Simulation summary

- (0001)-oriented TiCrAs₂ surface (P3̄m1, trigonal), top layer half a layer of Cr, then As: r²SCAN shift of the outer Cr atoms toward the vacuum, relative to the slab midplane -0.15 angstrom
- BaGa(BO₃)F₂ (P6₃/m, hexagonal), substitutional N on the O site (NO): r2SCAN with HSE06 band edges (remark: further charges may be stable) (+3/+2) defect level above the top of the valence band 0.19 eV, (+3/+2) defect level below the bottom of the conduction band 7.02 eV, (+2/0) defect level above the top of the valence band 1.21 eV, (+2/0) defect level below the bottom of the conduction band 6.00 eV, (0/-1) defect level above the top of the valence band 3.19 eV, (0/-1) defect level below the bottom of the conduction band 4.02 eV
- (101̄0)-oriented BaSb₂O₆ surface (P3̄1m, trigonal), top layer half a layer of BaO₂, then Sb: r²SCAN shift of the outer O atoms toward the vacuum, relative to the slab midplane 0.00 angstrom, shift of the outer Ba atoms toward the vacuum, relative to the slab midplane -0.10 angstrom
- Fe₇Ni (Im3̄m, cubic), neutral Fe vacancy (VFe), 6b site (0, 0.5, 0.5), under Fe-rich conditions: r²SCAN E_f 1.9 eV
- tetragonal scheelite BiVO₄ (I4₁/a, tetragonal), substitutional Pb on the Bi site (Pb_Bi): r2SCAN with HSE06 band edges (+1/-1) defect level above the top of the valence band 0.92 eV, (+1/-1) defect level below the bottom of the conduction band 2.37 eV
- AgHg₂AlTe₄ (I4̄2m, tetragonal), substitutional Mg on the Al site (MgAl): HSE (0/-1) defect level above the top of the valence band 0.02 eV, (0/-1) defect level below the bottom of the conduction band 0.95 eV
- TiO(SO4)·H2O (P212121), (101) surface, ending in half a plane of O over 2 O and O: r²SCAN shift of the outer O atoms toward the vacuum, relative to the slab midplane -0.22 angstrom
- (101̄0)-oriented SbB₂O₄F surface (P3₂, trigonal), top layer O, then SbF and, on the other side, top layer F, then O and SbB: r²SCAN mean surface energy γ 0.59 J/m^2, energy of occupied surface states above the valence band maximum 0.46 eV, depth of empty surface states below the conduction band minimum 1.62 eV, azimuthally averaged mean surface stress (tensile > 0) 1.2 N/m
- Zn₂SiO₄-III, substitutional Li on the Zn site (LiZn): r2SCAN with HSE06 band edges (remark: further charges may be stable) E_ZPL (electron capture, initial charge 0) 3.22 eV, lattice relaxation energy for electron capture by the 0 charge state 1.30 eV, mean phonon energy Eph for capture of an electron by the 0 charge state 69 meV, lower bound on the HR factor for electron capture at charge 0 19.0, classical ΔEb for nonradiative electron capture at charge 0 0.70 eV, photoluminescence peak energy for radiative recombination of a conduction-band electron with the defect in charge state 0 1.91 eV
- SiB₃ (Imma, orthorhombic), substitutional P on the Si site (PSi), atomic position 8i: 0.23, 0.25, 0.56: r2SCAN with HSE06 band edges (remark: further charges may be stable) emission FWHM at 300 K for hole capture in charge state 0 0.39 eV
- BiSbTe3 (R3m), Sn on Bi's site, in the growth that favours it most: r2SCAN+rVV10 with HSE06 band edges ΔHf (EF = E_VBM + Eg/2) -0.07 eV
- α-SnSe, Se vacancy (VSe), growth conditions giving the lowest defect formation energy: r2SCAN+rVV10 with HSE06 band edges (remark: further charges may be stable) formation energy at the VBM for charge state +2 0.36 eV, formation energy at the VBM for charge state +1 1.19 eV, formation energy at the VBM for charge state 0 1.51 eV
- normal spinel Mg₂TiO₄, substitutional Al on the Mg site (AlMg): r2SCAN with HSE06 band edges (remark: further charges may be stable) no. of unpaired electrons for defect charge +1 0.00, no. of unpaired electrons for defect charge 0 1
- (110)-oriented Mg₂RhZn surface (Cmcm, orthorhombic), top layer half a layer of Zn, then Mg: r²SCAN mean in-plane tensile surface stress 1.1 N/m
- (0001)-oriented Ca₂SnSe₃ surface (P3̄m1, trigonal), top layer half a layer of Sn, then Se: r2SCAN+rVV10 surface formation energy 0.4 J/m^2
- Al₇BN₈ (Cm, monoclinic), substitutional As on the Al site (AsAl), Wyckoff site 4b, x = 0.34, y = 0.24, z = 0.17: r2SCAN with HSE06 band edges (remark: further charges may be stable) (+2/0) defect level above the top of the valence band 3.16 eV, (+2/0) defect level below the bottom of the conduction band 1.93 eV, (0/-2) defect level above the top of the valence band 4.33 eV, (0/-2) defect level below the bottom of the conduction band 0.76 eV